PBEsol ΔSCF on r2SCAN geometries predicts that S on Si's site next to interstitial F in diamond cubic Si (Fd-3m) (charge +1, atom: F with 1 Si at 1.62 Å, part of the defect) (remark: such values missed their lab check, which had only other elements; one k-point can split like atoms by about 0.3 eV) has a core-level F 1s binding-energy shift (relative to interstitial F at charge +1) of -1.99 eV.

r2SCAN ΔSCF on r2SCAN+rVV10 geometries predicts that a surface Ti atom (bonded to 5 N, and to N of the adsorbate; 0.1 Å below the adsorbate-free surface's top heavy atom) beside intact adsorbed imidazole on clean TiN(100) surface (coverage = 0.86/nm2) (remark: its lab check passed, but had no case like this) has an initial-state part of the Ti 2p3/2 shift (relative to the substrate's own line) of 0.25 eV.